First-principles data

Within isotropic Eliashberg theory in r2SCAN, Zr2Si in I4/mcm is found to have an isotropic Eliashberg Tc (r2SCAN, SOC-corrected where applicable) of 0.0 K.
Within isotropic Eliashberg theory in r2SCAN, InCaSi in P3m1 (spin-orbit: if heavy) is found to have an isotropic Eliashberg Tc (r2SCAN, SOC-corrected where applicable) of 5.1 K.
Be2Pd in P6_3/mmc (spin-orbit: if heavy) was studied in isotropic Eliashberg theory in r2SCAN, where its isotropic Eliashberg Tc (r2SCAN, SOC-corrected where applicable) equals 0.2 K.
Ni2CdIn in Fm-3m (spin-orbit: if heavy) was studied in isotropic Eliashberg theory in r2SCAN, where its isotropic Eliashberg Tc (r2SCAN, SOC-corrected where applicable) equals 0.0 K.
ScZrTc4 in P-3m1 (spin-orbit: if heavy) was studied in isotropic Eliashberg theory in r2SCAN, where its isotropic Eliashberg Tc (r2SCAN, SOC-corrected where applicable) equals 13.7 K.
VSi2 in F222 (spin-orbit: if heavy) was studied in isotropic Eliashberg theory in r2SCAN, where its isotropic Eliashberg Tc (r2SCAN, SOC-corrected where applicable) equals 0.1 K.
B5CN4 in Immm (spin-orbit: if heavy) was studied in isotropic Eliashberg theory in r2SCAN, where its isotropic Eliashberg Tc (r2SCAN, SOC-corrected where applicable) equals 0.0 K.
ZnRu4Si3 in P4/nbm (spin-orbit: if heavy) was studied in isotropic Eliashberg theory in r2SCAN, where its isotropic Eliashberg Tc (r2SCAN, SOC-corrected where applicable) equals 0.0 K.
Within isotropic Eliashberg theory in r2SCAN, ZrTi3N3 in Cm (spin-orbit: if heavy) is found to have an isotropic Eliashberg Tc (r2SCAN, SOC-corrected where applicable) of 1.6 K.
Ni2Y3B6 in Immm (spin-orbit: if heavy) was studied in isotropic Eliashberg theory in r2SCAN, where its isotropic Eliashberg Tc (r2SCAN, SOC-corrected where applicable) equals 0.7 K.
Within isotropic Eliashberg theory in r2SCAN, fluorite-type CuAl2 in Fm-3m (spin-orbit: if heavy) is found to have an isotropic Eliashberg Tc (r2SCAN, SOC-corrected where applicable) of 0.0 K.
HfMg2N2 in P-3m1 (spin-orbit: if heavy) was studied in Eliashberg theory (on r2SCAN's linear response, with PBEsol's spin-orbit correction), where its isotropic Eliashberg Tc (r2SCAN, SOC-corrected where applicable) equals 0.0 K, its superconducting transition temperature from anisotropic Eliashberg theory in r2SCAN, including any correction for spin-orbit coupling equals 0.0 K, its electron-phonon coupling constant λ equals 0.25, its logarithmically averaged phonon energy ħω_log equals 37.2 meV, its Sommerfeld coefficient γ (r2SCAN, SOC-corrected where applicable) equals 2.51 mJ/(mol K²) and its product λ⟨ω²⟩ of EPC constant and mean square phonon frequency in r2SCAN, with any SOC correction equals 557 meV².
Within isotropic Eliashberg theory in r2SCAN, Pd2Li2H5 in P4/mmm (spin-orbit: if heavy) is found to have an isotropic Eliashberg Tc (r2SCAN, SOC-corrected where applicable) of 4.4 K.
Within isotropic Eliashberg theory in r2SCAN, ordered Na0.5Li0.5C6 in Immm (spin-orbit: if heavy) is found to have an isotropic Eliashberg Tc (r2SCAN, SOC-corrected where applicable) of 1.5 K.
Within isotropic Eliashberg theory in r2SCAN, AgRb3 in C2/m (spin-orbit: if heavy) is found to have an isotropic Eliashberg Tc (r2SCAN, SOC-corrected where applicable) of 0.0 K.
MnRbN2 in Fd-3m was studied in isotropic Eliashberg theory in r2SCAN, where its isotropic Eliashberg Tc (r2SCAN, SOC-corrected where applicable) equals 14.1 K.
Within Eliashberg theory (on r2SCAN's linear response, with PBEsol's spin-orbit correction), NbHfCN in P4/mmm (spin-orbit: if heavy) is found to have an isotropic Eliashberg Tc (r2SCAN, SOC-corrected where applicable) of 14.8 K, a superconducting transition temperature from anisotropic Eliashberg theory in r2SCAN, including any correction for spin-orbit coupling of 15.2 K, an electron-phonon coupling constant λ of 1.00, a logarithmically averaged phonon energy ħω_log of 23.2 meV, a Sommerfeld coefficient γ (r2SCAN, SOC-corrected where applicable) of 6.58 mJ/(mol K²) and a clean-limit London penetration depth (r2SCAN, with any spin-orbit correction) of 37 nm.
Within isotropic Eliashberg theory in r2SCAN, LiC5 in Cmmm (spin-orbit: if heavy) is found to have an isotropic Eliashberg Tc (r2SCAN, SOC-corrected where applicable) of 1.5 K.
Pt8Ti in I4/mmm (spin-orbit: if heavy) was studied in Eliashberg theory (on r2SCAN's linear response, with PBEsol's spin-orbit correction), where its isotropic Eliashberg Tc (r2SCAN, SOC-corrected where applicable) equals 0.0 K, its superconducting transition temperature from anisotropic Eliashberg theory in r2SCAN, including any correction for spin-orbit coupling equals 0.1 K, its r2SCAN e-ph coupling parameter λ (incl. SOC correction, if any) equals 0.36, its r2SCAN logarithmically averaged phonon energy ħω_log, with the spin-orbit coupling correction if any equals 12.8 meV, its Sommerfeld coefficient γ (r2SCAN, SOC-corrected where applicable) equals 27.14 mJ/(mol K²) and its λ × mean-squared phonon energy equals 78 meV².
Ta3TiB8 in P6/mmm (spin-orbit: if heavy) was studied in Eliashberg theory (on r2SCAN's linear response, with PBEsol's spin-orbit correction), where its isotropic Eliashberg Tc (r2SCAN, SOC-corrected where applicable) equals 3.2 K, its superconducting transition temperature from anisotropic Eliashberg theory in r2SCAN, including any correction for spin-orbit coupling equals 3.5 K, its electron-phonon coupling constant λ equals 0.55, its logarithmically averaged phonon energy ħω_log equals 30.2 meV, its Sommerfeld coefficient γ (r2SCAN, SOC-corrected where applicable) equals 11.16 mJ/(mol K²) and its clean-limit London penetration depth (r2SCAN, with any spin-orbit correction) equals 34 nm.
Within isotropic Eliashberg theory in r2SCAN, Sc4GeS3 in R-3m (spin-orbit: if heavy) is found to have an isotropic Eliashberg Tc (r2SCAN, SOC-corrected where applicable) of 1.5 K.
Nb2CN in P6_3/mmc (spin-orbit: if heavy) was studied in isotropic Eliashberg theory in r2SCAN, where its isotropic Eliashberg Tc (r2SCAN, SOC-corrected where applicable) equals 7.1 K.
Within isotropic Eliashberg theory in r2SCAN, Ba2Ni2Cu in P63mc is found to have an isotropic Eliashberg Tc (r2SCAN, SOC-corrected where applicable) of 0.0 K.
Tc4YSi2 in Cmmm (spin-orbit: if heavy) was studied in isotropic Eliashberg theory in r2SCAN, where its isotropic Eliashberg Tc (r2SCAN, SOC-corrected where applicable) equals 7.5 K.
Within isotropic Eliashberg theory in r2SCAN, V3BN in Pnma is found to have an isotropic Eliashberg Tc (r2SCAN, SOC-corrected where applicable) of 1.4 K.
Within isotropic Eliashberg theory in r2SCAN, Ni3Be5 in Im-3m (spin-orbit: if heavy) is found to have an isotropic Eliashberg Tc (r2SCAN, SOC-corrected where applicable) of 0.0 K.
Ni2TcMoTa2B4 in Pmm2 (spin-orbit: if heavy) was studied in Eliashberg theory (on r2SCAN's linear response, with PBEsol's spin-orbit correction), where its isotropic Eliashberg Tc (r2SCAN, SOC-corrected where applicable) equals 0.3 K, its superconducting transition temperature from anisotropic Eliashberg theory in r2SCAN, including any correction for spin-orbit coupling equals 0.4 K, its electron-phonon coupling constant λ equals 0.37, its logarithmically averaged phonon energy ħω_log equals 28.8 meV, its Sommerfeld coefficient γ (r2SCAN, SOC-corrected where applicable) equals 13.17 mJ/(mol K²) and its clean-limit London penetration depth (r2SCAN, with any spin-orbit correction) equals 85 nm.
Within isotropic Eliashberg theory in r2SCAN, Mo2VC2 in R-3m is found to have an isotropic Eliashberg Tc (r2SCAN, SOC-corrected where applicable) of 6.5 K.
Within isotropic Eliashberg theory in r2SCAN, BeRu2Si in Fm-3m (spin-orbit: if heavy) is found to have an isotropic Eliashberg Tc (r2SCAN, SOC-corrected where applicable) of 0.9 K.
CoLi2Si3 in P6_3/mmc (spin-orbit: if heavy) was studied in isotropic Eliashberg theory in r2SCAN, where its isotropic Eliashberg Tc (r2SCAN, SOC-corrected where applicable) equals 0.4 K.
Within isotropic Eliashberg theory in r2SCAN, hexagonal Ti5Si3 (spin-orbit: if heavy) is found to have an isotropic Eliashberg Tc (r2SCAN, SOC-corrected where applicable) of 0.0 K.
Within isotropic Eliashberg theory in r2SCAN, Zn2Ni4CoSi8 in I-4m2 (spin-orbit: if heavy) is found to have an isotropic Eliashberg Tc (r2SCAN, SOC-corrected where applicable) of 0.2 K.